Computed values

triclinic ordered Sn₀.₂₅Ge₀.₁₂₅Si₀.₆₂₅ (#1) by HSE12 (remark: doubtful: it includes the strain energy of another functional's geometry) => energy per atom referenced to the Amm2 atomic arrangement 5.888 meV per atom